Q: What does DFT-r2SCAN give for amorphous W40Ni25P25Si10 (remark: a learned potential made the glass; not converged)?
A: The Seebeck coefficient at 300 K is -1.9 μV/K.

Q: What does DFT-r2SCAN give for amorphous W73Ni27 (remark: a learned potential made the glass; some cells are partly ordered; not converged)?
A: The Seebeck coefficient at 300 K is 3.2 μV/K.